Computed values

Calculations on TaNbW2 (space group Fm-3m) with r2SCAN yield a formation energy of -0.07 eV per atom.
Calculations on La3ThN4 (space group #221) with r2SCAN yield a formation energy of -1.60 eV per atom.